{"formula": "SrCaTiSnO6", "sg": "Pmmm", "xc": "MACE-MPA-0+D3(BJ) (machine-learned potential)", "remark": "doubtful: the cell and its end members may not have kept one structure", "excess enthalpy over a mechanical mixture of P4/mmm Sr₂TiSnO₆ and P4/mmm Ca₂TiSnO₆ [meV/atom]": -1.123}